DFT results

According to PBEsol at r2SCAN's lattice, a defect pair of a substitutional Ge impurity at the Al site and a substitutional O impurity at the N site in wurtzite aluminum nitride (charge state 0, Cs symmetry) has an average O–Al bond length over 3 bonds to the defect O of 1.808 Å.